First-principles data

α-cristobalite SiO2(101) with 4.9 single silanols per nm², reaction O-H* + SnI4 → O-SnI3* + HI (first ligand exchange), 1.63 nm² cell by RPBE//r2SCAN+rVV10 (remark: r2SCAN+rVV10 missed its lab check on barriers) → activation energy from the adsorbed state 1.40 eV, relative energy of the TS (separated reactants = 0) 1.76 eV, reverse activation energy relative to the adsorbed products 0.73 eV, effective barrier with desorption included (largest climb from any state to a later one along the reaction path) 1.76 eV